[BEEF-vdW] rhombohedral CoSnO3 (R-3), ε_[0001] = -1%, uniaxial: volume = 11.8 Å³/atom
[DFT (PBEsol)] tetragonal LiCd2InSe4 (I-42m), +3% biaxial strain parallel to (001): hole mass (harmonic mean over directions) = 0.315 m_e, energy relative to the unstrained cell = 5.158 meV/atom, mean in-plane stress, positive in tension = 0.998 GPa
[MACE-MPA-0 (machine-learned potential)] rhombohedral LaLuO3 (R-3c): volume = 14.8 Å³/atom
[DFT (LDA)] rhombohedral PtCo2Ni2Si10 (R3m): density of states within about 0.4 eV of the Fermi level = 0.192 states/eV per atom
[SevenNet-0 (machine-learned potential)] monoclinic Ca2N2S (C2/c) (remark: doubtful): shear modulus (Hill average) = 33.56 GPa, Young's modulus (Hill average) = 86.97 GPa, Poisson's ratio (Hill average) = 0.296, longitudinal speed of sound in a polycrystal = 6.610 km/s, transverse speed of sound in a polycrystal = 3.560 km/s, elastic Debye temperature = 455.0 K
[evGW0@PBEsol] orthorhombic SnGeO4 (Cmmm), +2.4% biaxial (100) strain at constant perpendicular cell length: calculated band gap = 2.36 eV
[hybrid DFT (HSE06)] TaPt (Pmma) (remark: without LO-TO splitting): highest zone-center phonon = 177 cm-1
[DFT (PBEsol)] rhombohedral Zn2Ga3AlO8 (R-3m), +5.4% shear deformation between [1-100] and [0001]: energy relative to the unstrained cell = 7.278 meV/atom, shear stress = 4.248 GPa
[MS1] V2PdAg (P4/mmm): formation energy = 0.03 eV/atom
[hybrid DFT (HSE06)] rhombohedral Sc4AgNi2Mg (R-3m): volume = 18.4 Å³/atom
[HSE06+BSE] cubic SnTiCl6 (Fm-3m): median energy of the optical transitions = 3.372 eV
[optB86b-vdW] tetragonal Mg2Pt9Ir (P4/mmm) (remark: doubtful): largest spin moment on one atom = 0.516 μB
[DFT (PBEsol)] Gd3NbO7 (C2221): largest spin moment on one atom = 6.778 μB
[DFT (r2SCAN)] tetragonal CdIn2Se4 (P-42m): bulk modulus = 35 GPa
[hybrid DFT (HSE06)] monoclinic CuMoO4 (C2/c): largest spin moment on one atom = 0.768 μB
[GAM] hexagonal W2Fe3As (P6_3/mmc), same cell size and shape as W2Fe3P: magnetic moment = 1.10 μB/atom